First-principles data

cubic yttria (Ia-3), complex formed by Ca at the Y position and Zr at the Y position, charge -1, spin 1/2, on the Y site with 6 O at a mean 2.28 Å and the Y site with 6 O at a mean 2.28 Å, about C1 symmetry, nucleus: Y with 6 O at 2.27 to 2.33 Å, 3.82 Å from the atom with the most spin; HSE (remark: hardly checked against measurements for such a metal; the orbital term is left out, and may be large; the isotropic part lacks core polarization); ⁸⁹Y isotropic hyperfine coupling constant -18.1 MHz; anisotropic ⁸⁹Y hyperfine parameter b (A∥ = a + 2b) -1.16 MHz